Simulation summary

Compound & Space group & System & Theory & Result \\
\hline
Co4GeSi3 & R3 & pressure: 3 GPa & r2SCAN meta-GGA & lattice parameter along the a axis 6.228 Å; cell parameter along the c axis 7.681 Å; ρ_calc 7.582 g/cm^3; average distance from each atom to its closest neighbor 2.303 Å; shortest center-to-vertex distance in the Co coordination polyhedron 2.292 Å; distance from Co to its farthest first-shell neighbor 2.748 Å \\
GeBiSbS4 & I-4m2 & pressure: 2 GPa & DFT (PBEsol) & lattice parameter along the a axis 5.435 Å; cell parameter along the c axis 10.63 Å; ρ_calc 5.624 g/cm^3; average distance from each atom to its closest neighbor 2.673 Å; shortest center-to-vertex distance in the Bi coordination polyhedron 2.718 Å; distance from Bi to its farthest first-shell neighbor 2.769 Å \\
SrCuMnF7 & C2 & - & PBE+U & lattice parameter along the a axis 10.37 Å; b lattice parameter 9.306 Å; cell parameter along the c axis 6.054 Å; interaxial angle β in the conventional cell 114.3 degrees \\
Li5Fe2Ni3O10 & P-1 & - & PBE+U & lattice parameter along the a axis 5.059 Å; b lattice parameter 5.124 Å; cell parameter along the c axis 7.759 Å \\
In2Ga2AlAs5 & R3m & ε_biax = +2% in the (0001) plane & DFT (PBEsol) & lattice parameter along the a axis 4.210 Å; cell parameter along the c axis 50.17 Å; ρ_calc 4.987 g/cm^3; average distance from each atom to its closest neighbor 2.512 Å; shortest center-to-vertex distance in the As coordination polyhedron 2.449 Å; distance from As to its farthest first-shell neighbor 2.637 Å \\
InGaO3 & R32 & - & DFT (PBE) & lattice parameter along the a axis 5.345 Å; cell parameter along the c axis 14.12 Å; ρ_calc 6.631 g/cm^3; average distance from each atom to its closest neighbor 2.057 Å \\
TiVP2S6 & - & two-dimensional crystal & DFT-LDA & lattice parameter along the a axis 5.731 Å; average distance from each atom to its closest neighbor 2.125 Å; distance between the outermost atomic planes 3.116 Å; shortest center-to-vertex distance in the V coordination polyhedron 2.407 Å; distance from V to its farthest first-shell neighbor 2.407 Å \\
In4NP3 & R3m & - & DFT (PBE) & lattice parameter along the a axis 4.062 Å; cell parameter along the c axis 39.91 Å; ρ_calc 4.946 g/cm^3; average distance from each atom to its closest neighbor 2.430 Å; shortest center-to-vertex distance in the P coordination polyhedron 2.527 Å; distance from P to its farthest first-shell neighbor 2.581 Å \\
SnGe3Te4 & Cm & -0.5% biaxial strain in the (001) plane & r2SCAN meta-GGA & lattice parameter along the a axis 7.797 Å; b lattice parameter 4.237 Å; cell parameter along the c axis 14.44 Å; ρ_calc 6.046 g/cm^3; average distance from each atom to its closest neighbor 2.843 Å; shortest center-to-vertex distance in the Ge coordination polyhedron 2.811 Å \\
Si8C5Ge3 & Pm & at 10 GPa & r2SCAN meta-GGA & lattice parameter along the a axis 6.407 Å; b lattice parameter 2.900 Å; cell parameter along the c axis 11.02 Å; ρ_calc 4.143 g/cm^3; average distance from each atom to its closest neighbor 1.877 Å; shortest center-to-vertex distance in the Si coordination polyhedron 1.822 Å \\
Pt3Cd3In2 & Pmm2 & under uniaxial strain of -1.5% in the [010] direction & DFT (PBE) & lattice parameter along the a axis 4.875 Å; b lattice parameter 6.042 Å; cell parameter along the c axis 5.127 Å; ρ_calc 12.67 g/cm^3; average distance from each atom to its closest neighbor 2.855 Å; shortest center-to-vertex distance in the Cd coordination polyhedron 2.872 Å \\
CrFeNi2P2 & P-62m & - & DFT (PBE) & lattice parameter along the a axis 5.824 Å; cell parameter along the c axis 6.917 Å; ρ_calc 7.041 g/cm^3; average distance from each atom to its closest neighbor 2.256 Å \\